First-principles data

Q: What does r2SCAN meta-GGA give for YLuO3 (space group Pnma) (+4.5% biaxial strain in the (001) plane, other dimensions held) (remark: without LO-TO splitting)?
A: The highest Γ-point phonon frequency is 592 1/cm.

Q: What does HSE06 hybrid DFT give for InNZr2 (space group R-3m, No. 166) (remark: without LO-TO splitting)?
A: The highest Γ-point phonon frequency is 528 1/cm.

Q: What does r2SCAN meta-GGA give for Pb4SSnTe4 (space group R-3m, No. 166) (+1% (10-10) biaxial strain) (remark: without LO-TO splitting)?
A: The highest Γ-point phonon frequency is 182 1/cm.

Task: estimate the DFT (PBEsol) result for Cu3Si2Y (space group Cmmm, No. 65) (remark: without LO-TO splitting).
Answer: highest Γ-point phonon frequency 399 1/cm

Task: estimate the EAM (force field) result for PdTa (space group P4/nmm, No. 129) (+1.5% (001) biaxial strain) (remark: without LO-TO splitting).
Answer: highest Γ-point phonon frequency 160 1/cm

Q: What does DFT (PBEsol) give for BaLiN (space group P4_2/mmc, No. 131) (using the LiSrN cell parameters) (remark: without LO-TO splitting)?
A: The highest Γ-point phonon frequency is 619 1/cm.

Q: What does PET-OMAD-S (machine-learned potential) give for C3Ge8Si5 (space group R3m, No. 160) (remark: without LO-TO splitting)?
A: The highest Γ-point phonon frequency is 636 1/cm.

Q: What does DFT-LDA give for Bi2Cs2MgSr (space group P-4m2, No. 115) (remark: without LO-TO splitting)?
A: The highest Γ-point phonon frequency is 187 1/cm.

Task: estimate the r2SCAN meta-GGA result for GaAlB2P4 (space group Amm2) (-3% biaxial strain in the (001) plane, other dimensions held) (remark: without LO-TO splitting).
Answer: highest Γ-point phonon frequency 717 1/cm

Task: estimate the SevenNet-l3i5 (machine-learned potential) result for C3MoNbZr2 (space group R3m, No. 160) (remark: without LO-TO splitting).
Answer: highest Γ-point phonon frequency 640 1/cm

Q: What does MACE-MPA-0 (machine-learned potential) give for MnNiTaTi (space group F-43m, No. 216) (remark: without LO-TO splitting)?
A: The highest Γ-point phonon frequency is 225 1/cm.

Q: What does MACE-MPA-0 (machine-learned potential) give for K3SeTaTe3 (space group R3m, No. 160) ([1-100] axis strained uniaxially by +0.8%) (remark: without LO-TO splitting)?
A: The highest Γ-point phonon frequency is 271 1/cm.

Task: estimate the SevenNet-0 (machine-learned potential) result for MgHg2ZnSe4 (space group R3m) (+2.4% uniaxial strain along [0001]) (remark: without LO-TO splitting).
Answer: highest Γ-point phonon frequency 254 1/cm

Q: What does PET-OMat-S+D3(BJ) (machine-learned potential) give for ordered InSbS1.5Se1.5 (space group R3m, No. 160) (-2% (0001) biaxial strain) (remark: without LO-TO splitting)?
A: The highest Γ-point phonon frequency is 284 1/cm.

Task: estimate the PET-OMat-S (machine-learned potential) result for manganese hexafluorotitanate (space group Fm-3m, No. 225) (remark: without LO-TO splitting).
Answer: highest Γ-point phonon frequency 617 1/cm

Task: estimate the r2SCAN meta-GGA result for Fe2Rh (space group Fd-3m, No. 227) (remark: without LO-TO splitting).
Answer: highest Γ-point phonon frequency 477 1/cm